Computed values

With r²SCAN on r²SCAN+rVV10 geometries, we obtain for a surface Mo atom (bonded to 10 Mo, and to C and O of the adsorbate; 0.1 Å above the adsorbate-free surface's top heavy atom; one of 6 alike) beside the adsorbed product of the step W(CO)6 → W(CO)5* + CO* on bare Mo(110) (coverage 0.89 per nm²) (remark: the product may have lower forms) a Bader atomic charge q(Mo) in the electronic ground state of 0.29 e, a Mo Bader charge (core-hole state, incl. hole charge) of -0.16 e and an initial-state Mo 3d5/2 CLS range over like atoms (max − min) of 0.33 eV.